DFT results

When gaseous Ti(NHtBu)(OMe)3 is calculated with PBE0-D3(BJ), the interatomic distance between the central titanium atom and the nitrogen atom of the ligand is 1.889 Å, the minimum Ti-O distance from the central atom to a ligand is 1.787 Å, the longest titanium-oxygen distance from centre to ligand is 1.798 Å, the IAO atomic charge at the Ti centre is 1.46 e and the q_Bader(Ti), central atom is 2.28 e.

When an O atom (bonded to 2 In and 1 Ga; 2.94 Å from the defect) at interstitial H (charge -1; as a hydroxyl; nearest metals Zn at 2.7 Å, In at 2.7 Å, Ga at 3.0 Å, Ga at 3.1 Å and In at 3.2 Å) in low-density non-crystalline InGaZnO₄ (mass density 5.24 g/cm³) is calculated with LAK on r2SCAN geometries (remark: such values missed their lab check; a learned potential made the glass; metals trap two of the electrons, and in HSE06 such forms are almost never as stable as charge +1; includes a lasting rearrangement of the glass), the ¹⁷O QCC (C_Q) is 4.73 MHz.

We ran rev-vdW-DF2 on Si(OEt)4 adsorbed on bare CoSi2(111), ending in a Si-Co-Si trilayer (molecular adsorption, coverage 0.91 nm⁻²) (remark: not checked against measurements) and found that its adsorption energy, defined as E(adsorbate/surface) − E(surface) − E(free adsorbate) is -1.39 eV.

When H atom transfer from adsorbed Si₃H₈ to the Si-terminated (112) surface of tetragonal WSi₂, leaving SiH₃SiHSiH₃* is calculated with RPBE//rev-vdW-DF2 (remark: the reactant is unbound in this method, so this means little), the ETS − EIS, with the adsorbed reactant as initial state is 0.42 eV.

When Si₂/PtSi(011), Si-terminated, axes b < a < c is calculated with rev-vdW-DF2, the q_Bader(ads) is 0.69 e, the ΔΦ (after minus before adsorption) at one adsorbate per 1.58 nm² is -0.13 eV and the maximum harmonic vibrational wavenumber of the adsorbate is 360 1/cm.

We ran HSE06 hybrid DFT on a H interstitial neighboring a missing C atom in 4H-SiC [#186] (lowest-energy configuration for each charge state) (remark: not checked against measurements) and found that its (3+/+) transition level above the valence band is 0.82 eV, its dε(+3/+1)/dP, referenced to the VBM is -7 meV/GPa and its pressure coefficient of the (+3/+1) transition level relative to the conduction band, as depth below the CBM is 9 meV/GPa.

When tricarbonyl(trimethylenemethane)ruthenium adsorbed on a full inhibitor layer of benzoic acid (bound by PhCOOH + NH2* → C7H5O2* + NH3; 4.3 per nm²), less one molecule per cell, on amorphous Si₃N₄, surface groups: 4.3 NH₂/nm² + 4.3 NH/nm² (1.16 nm² supercell) is calculated with transition-state theory on ωB97M-V//r2SCAN+rVV10 (remark: not checked against measurements; one patch of a glass that a learned potential made; the slab has a lower form; with estimated vibrations), the log10 of the rate coefficient for molecular desorption in s⁻¹ at 150 °C is 11.1 and the log10 of the rate coefficient for molecular desorption in s⁻¹ at 250 °C is 12.4.

When extra O atom at an interstitial site near the amorphous HfO₂/amorphous In₃GaZn₂O₈ interface (1.0 Å into the amorphous HfO2 from interface 1, bonded to 1 In + 2 O at charge +2, bonded to 1 Hf + 1 In + 1 Zn at charge -2) is calculated with HISS (remark: one site in one model; a metastable level in HSE06; the same calculation in HSE06 missed its lab check), the Fermi level above the amorphous In₃GaZn₂O₈ VBM at which charge states -1 and -2 have equal formation energy is 1.66 eV.

When Au on Hf's site in monoclinic HfO2 [P21/c] (in its lowest form at each charge) is calculated with HSE06 hybrid DFT (remark: not checked against measurements), the (+/-) transition level above the valence band is 1.39 eV, the dε(+1/-1)/dP, referenced to the VBM is 14 meV/GPa and the pressure coefficient of the (+1/-1) transition level relative to the conduction band, as depth below the CBM is -14 meV/GPa.

We ran transition-state theory on rev-vdW-DF2//r2SCAN+rVV10 on the reaction Ru(tmm)(CO)3 → Ru(tmm)(CO)2* + CO (Ru(tmm)(CO)3 = tricarbonyl(trimethylenemethane)ruthenium) at a full inhibitor layer of acetic acid (bound by AcOH + OH* → C2H3O2* + H2O; 3.4 per nm²) on a-WO₃ surface (4.1 OH nm⁻²) representing the native oxide of tungsten (supercell area 1.46 nm², p_gas = 10 Pa) (remark: not checked against measurements; from a constrained structure, not a true saddle; one patch of a glass that a learned potential made; with estimated vibrations) and found that its Arrhenius Ea of the reaction from the adsorbed state at 250 °C is 1.53 eV, its log10 of the first-order rate constant for reaction of the adsorbed species, in s⁻¹, at 250 °C is -1.7, its log10 of the reverse rate constant in s⁻¹ at 250 °C is 9.3 and its log10 of the fraction of impinging molecules that react at 250 °C is -15.3.

When Gd-doped wurtzite Ga₀.₇₅Sc₀.₂₅N with Gd on 8.33% of cation sites (0 GPa, Ga₃₂Sc₁₂Gd₄N₄₈ quasirandom supercell, single configuration, one polar domain) is calculated with HSE06 hybrid DFT (remark: not checked against measurements), the stress-form piezoelectric constant (e33) is 1.80 C/m2, the stress-form piezoelectric constant (e31) is -0.52 C/m2, the stress-form piezoelectric constant (e15) is -0.27 C/m2 and the piezoelectric modulus e31,f of a laterally clamped film is -1.44 C/m2.

We ran transition-state theory on r2SCAN-D4//PBE0-D3(BJ) on the gas-phase reaction IrF6 + NH3 → IrF5(NH2) + HF (remark: not checked against measurements; the barrier from the reactants' complex may be much higher) and found that its log10 of the effective first-order rate constant in s⁻¹ for 100 Pa of coreactant at 200 °C is -8.7, its log10 of the effective first-order rate constant in s⁻¹ for 100 Pa of coreactant at 300 °C is -6.2 and its log10 of the effective first-order rate constant in s⁻¹ for 100 Pa of coreactant at 400 °C is -4.5.

When the reaction O-H* + Ru(acac)3 → O-Ru(acac)2* + Hacac (Ru(acac)3 = tris(acetylacetonato)ruthenium) at a full inhibitor layer of bis(dimethylamino)dimethylsilane (bound by SiMe2(NMe2)2 + H* → SiC4H12N* + C2H7N; 0.7 per nm²) on methylated amorphous SiO₂ with 2.8 Si-CH₃/nm² and 1.4 OH/nm² (model of SiOCH) (supercell area 1.45 nm², p_gas = 10 Pa) is calculated with transition-state theory on HSE06-D3(BJ)//r2SCAN+rVV10 (remark: not checked against measurements; crowded by its periodic images; one patch of a glass that a learned potential made; the slab may have a lower form; with estimated vibrations), the log10 of the net turnover frequency in s⁻¹ at 150 °C, neglecting competing reactions is -23.9, the log10 of the net turnover frequency in s⁻¹ at 250 °C, neglecting competing reactions is -20.3 and the log10 of the net turnover frequency in s⁻¹ at 350 °C, neglecting competing reactions is -17.8.

When the reaction BCl3(g) → BCl2* + Cl* (dissociative adsorption; the two halves go to neighbouring atoms of two dimers in one row) at whichever two nearby dimer atoms give the lowest path (bare Ge and bare Ge) on 2×1-reconstructed clean Ge(001) (2.56 nm² surface cell) is calculated with RPBE//r2SCAN+rVV10 (remark: not checked against measurements), the adsorption energy prior to reaction, negative for binding is -0.04 eV and the product energy referenced to the separated reactants is -0.44 eV.

We ran r2SCAN meta-GGA on monoclinic P21/c ZrO₂ co-doped with Gd (12.5%) and Nb (12.5%) on the cation sublattice (σ = 0, single SQS configuration, Zr₂₄Gd₄Nb₄O₆₄) (remark: not checked against measurements) and found that its pseudocubic short-axis length is 5.172 Å, its intermediate pseudocubic lattice constant is 5.255 Å and its largest pseudocubic lattice parameter is 5.351 Å.

When monoclinic (P21/c) HfO2 with Ge on 18.8% of the cation sites (stress-free, one quasi-random Hf26Ge6O64 cell) is calculated with r2SCAN+rVV10 (remark: not checked against measurements; the monoclinic phase is strongly distorted), the mean electronic dielectric constant is 4.50.

When an H atom (of a hydroxyl; nearest O at 0.973 and 2.35 Å; its O has Ga at 1.94 Å (which has 4 O), Zn at 2.19 Å (5 O), Zn at 2.31 Å (4 O)) at interstitial H (charge +1; as a hydroxyl; nearest metals Zn at 2.4 Å, Ga at 2.5 Å, In at 2.7 Å, Zn at 2.8 Å and Ga at 3.1 Å) in amorphous InGaZnO_x (In/Ga/Zn molar ratio 2/1/1) is calculated with HSE06 on r2SCAN geometries (remark: such values missed their lab check, which had only other elements; a learned potential made the glass), the C_Q(²H) is 0.279 MHz and the quadrupolar asymmetry parameter ηQ is 0.03.

When a Si atom (bonded to 2 C and 2 N, and to N of the surface) of intact adsorbed SiMe2(NMe2)2 on TaN(100) (cubic, clean, distorted) (surface concentration Γ = 0.65 nm⁻²) is calculated with r2SCAN on r2SCAN+rVV10 geometries (remark: the thin slab distorts; the surface is metastable, as it has a lower form; partly dissociated, with a bond stretched by over 18%), the Si Bader charge (ground state) is 2.84 e, the Bader charge of Si with the core hole (hole charge included) is 2.12 e and the ΔN_Bader of the adsorbate (core-hole state minus ground state, overestimates charge transfer) is 0.72.

When the reaction O-H* + HfCl4 → O-HfCl3* + HCl at a full inhibitor layer of aniline (bound by aniline + OH* → C6H6N* + H2O; 4.2 per nm²), less one molecule per cell, on Cu₂O(100) slab with 5.6 bridge-bonded OH per nm² (native Cu oxide model) (1.43 nm² supercell) is calculated with optB88-vdW//r2SCAN+rVV10 (remark: not checked against measurements), the apparent activation energy relative to the separated reactants is -0.51 eV, the reaction barrier from the adsorbed state is 0.73 eV, the inhibitor-induced shift in transition-state energy (inhibited minus uninhibited surface, each at its best site) is 0.17 eV, the energy change of reaction from isolated reactants to adsorbed products is -0.72 eV and the ΔE, separated reactants → separated products is -0.55 eV.

When a free-standing wire, 0.81 nm across and running along [110], of NiSi₂ [#225] (longitudinal transport at 300 K, one 15-atom Ni₅Si₁₀ unit per period) is calculated with PBEsol on rescaled r2SCAN geometries (remark: not checked against measurements; run without spin, though it may be magnetic), the ballistic Landauer conductance is 4.06 G₀, the area-normalized ballistic conductance is 0.613 ×10¹⁵ S/m², the bulk-normalized ballistic conductance per area is 1.05 and the σ/σ_bulk in the constant relaxation time approximation with τ = τ_bulk is 0.785.

We ran r2SCAN + dilute-defect thermodynamics on VAl₃ [#139] (off-stoichiometric, +0.2 at.% Al, Strukturbericht D0_22) (remark: this method missed its lab check on diffusion in compounds; uses lower magnetic states in which it wasn't relaxed) and found that its in-plane (⟂ c) effective diffusion activation energy at 300 °C, V vacancy mechanism, including formation and migration terms is 3.77 eV, its effective activation energy for diffusion in the basal plane via the Al antisite-vacancy pair at 300 °C (formation + migration) is 4.25 eV, its effective activation energy for diffusion in the basal plane via the V antisite-vacancy pair at 300 °C (formation + migration) is 6.49 eV and its Ea,eff(Al_i, basal, 300 °C), formation + migration is 5.57 eV.

We ran harmonic transition-state theory on r2SCAN+rVV10//rev-vdW-DF2 on dissociation of adsorbed SiH₃F into SiH₃* and F* on Si-terminated C54 TiSi₂(111) (remark: the same calculation in rev-vdW-DF2 missed its lab check on barriers; the saddle has no imaginary mode on a rigid slab) and found that its log10 of the rate constant of the forward reaction in s⁻¹ at 200 °C is 5.6, its log10 of the rate constant of the forward reaction in s⁻¹ at 300 °C is 6.8, its log10 of the rate constant of the forward reaction in s⁻¹ at 400 °C is 7.5, its log10 of the site-normalized backward rate constant in s⁻¹ at unit coverages, 300 °C is 7.4 and its reactive sticking coefficient at 300 °C (log10) is -4.7.

We ran HSE06 hybrid DFT on a N dopant on an O site neighboring a F dopant on an O site in α-Al₂O₃ (lowest-energy configuration for each charge state) (remark: the supercell may bias an open shell's anisotropy; not checked against measurements) and found that its sensitivity of the defect formation energy to biaxial tensile strain in the (001) plane, charge state +1, electron chemical potential at the VBM is -20 meV/%, its rate of change of the formation energy with uniaxial-stress tensile strain along [100], q = +1, Fermi energy at the valence band edge, lowest value over orientations is -54 meV/% and its maximum strain derivative of the defect formation energy over orientations, uniaxial tension along [100], charge state +1, Fermi level at the VBM is 20 meV/%.

When tetragonal (P42/nmc) ZrO2 with Si on 18.8% of the cation sites (stress-free, one quasi-random Zr26Si6O64 cell) is calculated with r2SCAN meta-GGA (remark: the same calculation in r2SCAN+rVV10 missed its lab check; the monoclinic phase is strongly distorted; a more distorted form of the stress-free monoclinic phase is lower; the tetragonal cell is distorted, and is tetragonal only on average), the E − E_mono is -62.7 meV per formula unit.

We ran r2SCAN+rVV10 on TDMAH adsorbed on clean Ni(111) (molecular adsorption, coverage 1.20 nm⁻²) and found that its shortest bond from adsorbate Hf to surface Ni is 2.74 Å, its shortest bond from adsorbate N to surface Ni is 1.98 Å, its maximum adsorption-induced Hf–N bond length change is 0.255 Å and its maximum adsorption-induced C–N bond length change is 0.016 Å.

We ran HSE06 hybrid DFT on interstitial O atom in the vicinity of the SiO₂/Si₃N₄ interface (amorphous SiO₂ layer, 1.9 Å away from interface 1, bonded to 2 silicon atom(s) when the charge is +2 and 2 when it is -2) (remark: one site in one model; includes a wider rearrangement of the stack; the defect moves or rebonds away from this site; this method missed its lab check) and found that its Fermi level above the amorphous Si₃N₄ VBM at which charge states 0 and -2 have equal formation energy is 2.34 eV, its Ec − E(0/-2), amorphous Si₃N₄ is 2.11 eV, its Fermi level above the amorphous SiO₂ VBM at which charge states 0 and -2 have equal formation energy is 4.75 eV and its Ec − E(0/-2), amorphous SiO₂ is 2.73 eV.

When the reaction Si2Cl6* → SiCl2SiCl3* + Cl* on Si-terminated NbSi2(10-12) is calculated with harmonic transition-state theory on r2SCAN+rVV10//rev-vdW-DF2 (remark: the same calculation in rev-vdW-DF2 missed its lab check on barriers), the log10 of the rate constant of the forward reaction in s⁻¹ at 200 °C is 8.0, the log10 of the rate constant of the forward reaction in s⁻¹ at 300 °C is 8.7, the log10 of the rate constant of the forward reaction in s⁻¹ at 400 °C is 9.2, the log10 of the site-normalized backward rate constant in s⁻¹ at unit coverages, 300 °C is -2.8 and the reactive sticking coefficient at 300 °C (log10) is -4.0.

We ran HISS on an O vacancy near the SiO₂/Si(001) interface (model 2) (0.3 Å into the amorphous SiO2 from interface 1, total charge +1, reaction: among the atoms of Si-H-Si, a step that breaks Si-H and forms Si-Si and O-H) (remark: one path at one site in one model; a more direct path may be much lower; not checked against measurements) and found that its forward energy barrier is 2.84 eV and its activation energy of the reverse reaction is 1.78 eV.

When cleavage of iodine from surface-bound SiClI, with SiCl and I both staying adsorbed, on Mo₃Si(110) terminated by silicon is calculated with harmonic transition-state theory on optB88-vdW//rev-vdW-DF2 (remark: the same calculation in rev-vdW-DF2 missed its lab check on barriers), the log10 of the rate constant of the forward reaction in s⁻¹ at 200 °C is 11.1, the log10 of the rate constant of the forward reaction in s⁻¹ at 300 °C is 11.4, the log10 of the rate constant of the forward reaction in s⁻¹ at 400 °C is 11.6 and the log10 of the site-normalized backward rate constant in s⁻¹ at unit coverages, 300 °C is 10.4.

We ran PW6B95-D3(BJ)//ωB97X-D3(BJ) on the bimolecular gas-phase abstraction step CH₃ + RhCl(CO)₂ → CH₃Cl + Rh(CO)₂ (remark: the same calculation in ωB97M-V missed its lab check on transition metals' reaction enthalpies) and found that its ΔH_rxn at 298 K is -3.0 kJ mol⁻¹.

We ran unimolecular rate theory on CCSD(T)//PBE0-D3(BJ) on gaseous iPr-dad (10 Pa in 100 Pa of N2, iPr-dad: 1,4-diisopropyl-1,4-diazabutadiene) (remark: the same calculation in ωB97M-V missed its lab check on main-group rates; faster routes may be missing) and found that its upper bound on the total one-step unimolecular decomposition rate constant, as log10(k/s⁻¹), at 100 °C is -22.2, its upper bound on the total one-step unimolecular decomposition rate constant, as log10(k/s⁻¹), at 200 °C is -13.3, its upper bound on the total one-step unimolecular decomposition rate constant, as log10(k/s⁻¹), at 300 °C is -7.4, its upper bound on the total one-step unimolecular decomposition rate constant, as log10(k/s⁻¹), at 400 °C is -3.3 and its lower-limit temperature for total one-step unimolecular decomposition at 0.01 s⁻¹ is 440 °C.

We ran scalar-relativistic r2SCAN on the isolated neutral Br–Pb diatomic system (sign convention: + for a positive Pb end, state: lowest found) and found that its μ at 0.8 Å separation is -3.27 D, its μ at 0.9 Å separation is -2.69 D, its μ at 1 Å separation is -2.41 D, its μ at 1.1 Å separation is -2.33 D, its μ at 1.2 Å separation is -2.36 D and its μ at 1.3 Å separation is -2.42 D.